DFT results

[HSE06-D3(BJ)//r2SCAN+rVV10] amorphous Al₂O₃ with 7.2 OH/nm², reaction C3H9OSi* + H2 → C3H10OSi + H* at a full inhibitor layer of (diethylamino)trimethylsilane (bound by SiMe3(NEt2) + H* → SiC3H9* + C4H11N; 2.7 per nm²), 1.11 nm² cell (remark: r2SCAN+rVV10 missed its lab check on layers' densities and losses; one patch of a glass that a learned potential made; the slab has a lower form): activation barrier relative to the adsorbed state = 1.59 eV, saddle-point energy relative to the isolated reactants = 1.52 eV, E(adsorbed products) − E(separated reactants) = 0.87 eV, energy of the separated products relative to the separated reactants = 2.22 eV, ΔE_des (gaseous product) = 1.35 eV
[HSE06-D3(BJ)//r2SCAN+rVV10] otherwise hydrogen-covered silicon (001)-(2×1) surface with SB steps in the rebonded configuration, reaction AsH2C(CH3)3(g) → AsHC(CH3)3* + H* (dissociative adsorption) at two neighbouring rebonded atoms at a step's foot (bare Si and bare Si), 4.73 nm² cell (remark: r2SCAN+rVV10 missed its lab check on barriers; a lower path may exist): E_a from the adsorbed state = 0.07 eV, energy of the transition state above the separated reactants = -1.47 eV, ΔE‡_rev = 1.64 eV
[PBE0-D3(BJ) on r2SCAN+rVV10 geometries] a-Al₂SiO₅, reaction Si-O + H2O → Si-OH + H-O of one molecule with one Si-O bond, at one 1.57 Å bond picked for a low transition state, with the attacked Si bonded to 4 O, and the leaving O to 1 Si and 1 Al at an angle of 147° to the bond (remark: barely checked against measurements; a learned potential made the glass; other bonds change too; probably about 0.2 eV too low, to judge by coupled cluster on molecules; the search is unsure in glasses with a metal; includes the molecule's move from another atom, where it may react more easily; the attacked bond doesn't fully break): E_TS − E(lowest state of the molecule beside the bond) = 0.71 eV
[rev-vdW-DF2 on r2SCAN+rVV10 geometries] a-MgSiO₃, reaction Si-O + H2O → Si-OH + H-O of one molecule with one Si-O bond, mean over 3 typical bonds (remark: barely checked against measurements; a learned potential made the glass; probably about 0.2 eV too low, to judge by coupled cluster on molecules; the search is unsure in glasses with a metal; at some sites the attacked bond doesn't fully break; includes the molecule's move from another atom, where it may react more easily): E_TS − E(lowest state of the molecule beside the bond) = 1.88 eV
[ωB97M-V//r2SCAN+rVV10] amorphous SiO₂ with an OH coverage of 4.1 nm⁻², etch step (*O)2SiF2 + HF(g) + H2O(g) → (*O)SiF3 + *OH + H2O(g) (HF breaking the Si-O back bond, with H2O as the proton's relay; once the site has reacted with 1 HF), at a site where one Si atom starts bonded to F at 1.57, F at 1.58, O at 1.59, O at 1.61 Å, 1.45 nm² cell (remark: r2SCAN+rVV10 missed its lab check on barriers; one patch of a glass that a learned potential made; one site of one small amorphous model; the surface is metastable, as it has a lower form): E_a from the adsorbed state = 0.58 eV, ΔE_TS (relative to the separated reactants) = -0.74 eV, activation energy of the reverse reaction, measured from the adsorbed products = 0.36 eV, overall energy barrier, desorption included (largest energy rise from any state to any later state) = 0.72 eV
[HSE06-D3(BJ)//r2SCAN+rVV10] H-covered AlN(0001), reaction NH3(g) + H* → NH2* + H2(g) (exchange with a surface group; the molecule's H atom bonds to the surface group's H atom, and the rest of the molecule stays on the surface) at a surface Al atom, H on three top atoms in four, 1.00 nm² cell (remark: not checked against measurements): E_a from the adsorbed state = 1.53 eV, energy of the transition state above the separated reactants = -1.20 eV, reverse reaction barrier relative to the adsorbed product state = 0.69 eV
[HSE06-D3(BJ)//r2SCAN+rVV10] amorphous InGaZnO₄ with 6.9 OH/nm², reaction O-H* + Si2Cl6 → O-Si(SiCl3)Cl2* + HCl (first ligand exchange; SiCl3 = trichlorosilyl), 1.16 nm² cell (remark: r2SCAN+rVV10 missed its lab check on barriers; a barrierless path may exist; a more strongly bound state lies off this path; one patch of a glass that a learned potential made): E_a from the adsorbed state = 0.37 eV, overall activation energy, largest rise from any state to a later one, with desorption included = 0.46 eV
[HSE06-D3(BJ)//r2SCAN+rVV10 with a ωB97M-V cluster correction] Cl-terminated Ge(001)-(2×1) except at the reaction site, reaction SiHCl3(g) → SiHCl2* + Cl* (dissociative adsorption) at the two atoms of one dimer (bare Ge and bare Ge), 2.56 nm² cell (remark: r2SCAN+rVV10 missed its lab check on barriers): E_a from the adsorbed state = 0.87 eV, energy of the transition state above the separated reactants = 0.05 eV, ΔE‡_rev = 1.46 eV, max(E_j − E_i) over all states i and later states j of the reaction path = 0.87 eV
[rev-vdW-DF2//r2SCAN+rVV10] amorphous Si3N4 with 4.3 NH2 and 4.3 NH per nm², reaction C3H7Cl2Si* + H* → C3H8 + Cl2Si* at a full inhibitor layer of trichloro(propyl)silane (bound by Si(nPr)Cl3 + H* → SiC3H7Cl2* + HCl; 2.6 per nm²), 1.16 nm² cell (remark: r2SCAN+rVV10 missed its lab check on layers' densities and losses; its edge-sharing tetrahedra may be unusually reactive; one patch of a glass that a learned potential made; the slab has a lower form): energy barrier to reaction = 3.16 eV, reaction energy to the adsorbed products = 0.49 eV, ΔE_r (gaseous product desorbed) = 0.55 eV, ΔE_des (gaseous product) = 0.06 eV
[r2SCAN+rVV10] bare Pt(111) surface, reaction EtOH → OEt* + H* (by O-H scission; EtOH = ethanol), 1.07 nm² cell (remark: this method missed its lab check on barriers; its electronic state is in doubt): activation barrier relative to the adsorbed state = 0.84 eV, saddle-point energy relative to the isolated reactants = 0.01 eV
[ωB97M-V//r2SCAN+rVV10] H-terminated Si(001)-(2×1) with one subsurface Ge atom directly below the reaction site, reaction SiH4(g) + H* → SiH3* + H2(g) (exchange with a surface group; the molecule's Si atom gives one of its own H atoms to the leaving group, and takes the surface's) at a surface Si atom, 2.36 nm² cell (remark: not checked against measurements; a lower path may exist): E_a from the adsorbed state = 2.57 eV, energy of the transition state above the separated reactants = 2.30 eV, reverse reaction barrier relative to the adsorbed product state = 2.43 eV, overall activation energy, largest rise from any state to a later one, with desorption included = 2.57 eV
[HSE06-D3(BJ)//r2SCAN+rVV10] bilayer-stepped 4H-SiC(0001), otherwise H-saturated, reaction N2(g) → N2* (addition to dangling bonds; one N atom bonds to each site) at an atom of a step's edge and a top atom bonded to it (bare C and bare Si), 2.62 nm² cell (remark: r2SCAN+rVV10 missed its lab check on barriers): E_a from the adsorbed state = 1.28 eV, energy of the transition state above the separated reactants = 1.02 eV, ΔE‡_rev = 0.19 eV, max(E_j − E_i) over all states i and later states j of the reaction path = 1.28 eV
[optB88-vdW//r2SCAN+rVV10] Cu₂O(100) with 5.6×10¹⁴ cm⁻² bridging OH (copper native oxide model), reaction C4H12NOSi* + H* → C4H13NOSi at a full inhibitor layer of bis(dimethylamino)dimethylsilane (bound by SiMe2(NMe2)2 + H* → SiC4H12N* + C2H7N; 1.4 per nm²), 1.43 nm² cell (remark: r2SCAN+rVV10 missed its lab check on layers' densities and losses; a higher saddle may lie on the way; the saddle may be that of another motion): energy barrier to reaction = 2.07 eV
[rev-vdW-DF2//r2SCAN+rVV10] clean Si(001)-(2×1) with one As atom in the nearest equivalent top-layer site not bonded to the reaction site, reaction Si2H6(g) → Si2H5* + H* (dissociative adsorption) at the two atoms of one dimer (bare Si and bare Si), 2.36 nm² cell (remark: r2SCAN+rVV10 missed its lab check on barriers): E_a from the adsorbed state = 0.26 eV, energy of the transition state above the separated reactants = -0.32 eV, ΔE‡_rev = 2.06 eV, max(E_j − E_i) over all states i and later states j of the reaction path = 0.26 eV
[RPBE//r2SCAN+rVV10] bare m-HfO₂(001) surface, etch step CH2F2(g) → CH2F (on 1 Hf and 1 O) + F (on 2 Hf) (CH2F2 breaking its C-F bond), 1.06 nm² cell (remark: not checked against measurements; the surface is metastable, as it has a lower form): E_a from the adsorbed state = 1.16 eV, ΔE_TS (relative to the separated reactants) = 1.17 eV, activation barrier in the reverse direction = 3.34 eV
[RPBE//r2SCAN+rVV10] TiN(111) with NH adsorbed at full coverage in the would-be N positions of the next layer, reaction N-H* + RuO4 → N-RuO3(OH)*, 0.93 nm² cell (remark: r2SCAN+rVV10 missed its lab check on barriers; a structure isn't fully relaxed; includes a rearrangement of the surface): activation barrier relative to the adsorbed state = 0.69 eV
[RPBE//r2SCAN+rVV10] bare Cu(111) surface, reaction EtSH → SEt* + H* (dissociative adsorption), 0.88 nm² cell (remark: r2SCAN+rVV10 missed its lab check on barriers): E_a from the adsorbed state = 0.58 eV, energy of the transition state above the separated reactants = 0.64 eV, ΔE‡_rev = 0.85 eV, max(E_j − E_i) over all states i and later states j of the reaction path = 0.64 eV
[RPBE//r2SCAN+rVV10] GaN(0001), with three Cl for every four top Ga atoms, etch step *GaCl2 + HF(g) → *GaCl2-F + H (on 1 N) (HF splitting its H-F bond), 1.05 nm² cell (remark: not checked against measurements; a barrierless path may exist; a higher saddle may lie on the way; the polar slab has an unscreened field; the saddle covers only a later part of the step): E_a from the adsorbed state = 1.57 eV, ΔE_TS (relative to the separated reactants) = 1.82 eV, largest cumulative energy rise between any state and a later one on the reaction pathway = 1.82 eV
[rev-vdW-DF2//r2SCAN+rVV10] bare Ru(0001), reaction EtOH → OEt* + H* (by O-H scission; EtOH = ethanol), 1.01 nm² cell (remark: r2SCAN+rVV10 missed its lab check on barriers): activation barrier relative to the adsorbed state = 0.72 eV, saddle-point energy relative to the isolated reactants = -0.09 eV
[ωB97M-V//r2SCAN+rVV10] amorphous HfOF₂, ligand transfer F* + AlCl(CH3)2 → CH3* + AlFCl(CH3), which hands CH3 to a top Hf atom (originally bonded to 6 F), 1.39 nm² cell (remark: r2SCAN+rVV10 missed its lab check on barriers; a higher saddle may lie on the way; a lower path may exist; one site of one small amorphous model; the barrier may be largely the molecule's release from another site): E_a from the adsorbed state = 1.24 eV, ΔE_TS (relative to the separated reactants) = -0.78 eV, activation energy of the reverse reaction, measured from the adsorbed products = 1.41 eV, overall energy barrier, desorption included (largest energy rise from any state to any later state) = 2.55 eV
[rev-vdW-DF2//r2SCAN+rVV10] clean Si₀.₇₅Ge₀.₂₅(001)-(2×1) at the in-plane lattice constant of Si (−1.0% strain), reaction Si2H6(g) → Si2H5* + H* (dissociative adsorption) at the two atoms of one dimer (bare Ge and bare Ge), 2.36 nm² cell (remark: r2SCAN+rVV10 missed its lab check on barriers; one random arrangement of the alloy): E_a from the adsorbed state = 0.61 eV, energy of the transition state above the separated reactants = 0.12 eV, ΔE‡_rev = 1.66 eV, max(E_j − E_i) over all states i and later states j of the reaction path = 0.61 eV
[rev-vdW-DF2//r2SCAN+rVV10] hydroxylated monoclinic ZrO₂ (1̄11) surface with a bridging OH density of 4.5 nm⁻², reaction C4H12NSi* + H2O → C4H13NOSi + H* at a full inhibitor layer of bis(dimethylamino)dimethylsilane (bound by SiMe2(NMe2)2 + H* → SiC4H12N* + C2H7N; 2.3 per nm²), 1.33 nm² cell (remark: r2SCAN+rVV10 missed its lab check on layers' densities and losses; a higher saddle may lie on the way): activation barrier relative to the adsorbed state = 1.36 eV, saddle-point energy relative to the isolated reactants = 0.47 eV
[r2SCAN on r2SCAN+rVV10 geometries] a-SrTiO₃, reaction Ti-O + H2O → Ti-OH + H-O of one molecule with one Ti-O bond, at one 1.76 Å bond picked for a low transition state, with the attacked Ti bonded to 5 O, and the leaving O to 1 Ti and 2 Sr at angles of 96° and 141° to the bond (remark: barely checked against measurements; a learned potential made the glass; other bonds change too; probably about 0.2 eV too low, to judge by coupled cluster on molecules; the search is unsure in glasses with a metal; includes the molecule's move from another atom, where it may react more easily; the attacked bond doesn't fully break): E_TS − E(lowest state of the molecule beside the bond) = 0.14 eV
[rev-vdW-DF2//r2SCAN+rVV10] bare Co(0001) surface, reaction Ru(EtCp)(NC4H4) → Ru(EtCp)* + NC4H4* (Ru(EtCp)(NC4H4) = (ethylcyclopentadienyl)(pyrrolyl)ruthenium), 0.84 nm² cell (remark: r2SCAN+rVV10 missed its lab check on barriers; crowded by its periodic images; from a constrained structure, not a true saddle; the adsorbed molecule has a nearly broken bond): activation barrier relative to the adsorbed state = 0.92 eV
[r2SCAN+rVV10] clean CoSi₂(111) terminated by a Si-Co-Si trilayer, reaction Hf(NMe2)4 → Hf(NMe2)3* + NMe2* (Hf(NMe2)4 = tetrakis(dimethylamido)hafnium), 1.10 nm² cell (remark: this method missed its lab check on barriers; crowded by its periodic images): activation barrier relative to the adsorbed state = 0.57 eV, saddle-point energy relative to the isolated reactants = -3.31 eV
[rev-vdW-DF2//r2SCAN+rVV10] α-AlF3(01-12) at its sixfold site, ligand transfer F* + SiCl4 → Cl* + SiFCl3, which hands Cl to a top Al atom (originally bonded to 6 F), 1.92 nm² cell (remark: r2SCAN+rVV10 missed its lab check on barriers; a higher saddle may lie on the way; the barrier may be largely the molecule's release from another site; the saddle may be that of another motion): E_a from the adsorbed state = 0.75 eV, ΔE_TS (relative to the separated reactants) = 0.24 eV, activation energy of the reverse reaction, measured from the adsorbed products = 1.22 eV, overall energy barrier, desorption included (largest energy rise from any state to any later state) = 0.85 eV
[RPBE//r2SCAN+rVV10] bare W(110), reaction C5H7O2* + H2 → Hacac + H* at a full inhibitor layer of acetylacetone (enol) (bound by Hacac → C5H7O2* + ½ H2; 2.7 per nm²), 1.48 nm² cell (remark: r2SCAN+rVV10 missed its lab check on layers' densities and losses): activation barrier relative to the adsorbed state = 0.72 eV, saddle-point energy relative to the isolated reactants = 0.75 eV, highest barrier measured from an on-path minimum = 1.47 eV, E(adsorbed products) − E(separated reactants) = 0.02 eV, energy of the separated products relative to the separated reactants = -0.20 eV, ΔE_des (gaseous product) = -0.22 eV
[rev-vdW-DF2//r2SCAN+rVV10] OH-terminated hexagonal La₂O₃(0001) at a coverage of 10.0 OH nm⁻², reaction O-H* + HfCl4 → O-HfCl3* + HCl, 1.20 nm² cell (remark: r2SCAN+rVV10 missed its lab check on barriers; a higher saddle may lie on the way; includes a rearrangement of the surface; other bonds change too; the saddle may be that of another motion; the slab has a lower form; the surface has many forms, and lower ones may exist): activation barrier relative to the adsorbed state = 1.35 eV